Calculated properties

With r²SCAN, we obtain for the nearest metal to an H on metal at an O vacancy holding one H (charge -1; with two electrons trapped on metals) in amorphous phase of In-Ga-Zn-O with 5:1:6 cation stoichiometry (remark: such values missed their lab check, which had only other elements; a learned potential made the glass; most sites may ionize in a larger cell; some sites include a lasting rearrangement of the glass; most sites are probably less stable than at charge +1) an average absolute ¹¹⁵In quadrupole coupling constant C_Q over 8 sites occupied by In of 250 MHz, a smallest ¹¹⁵In NMR quadrupolar coupling magnitude C_Q among 8 sites where the atom in question is indium of 126 MHz, a largest ¹¹⁵In NMR quadrupolar coupling magnitude C_Q among 8 sites where the atom in question is indium of 347 MHz and a SD (1σ) of abs(C_Q) for ¹¹⁵In over 8 In sites of 82 MHz.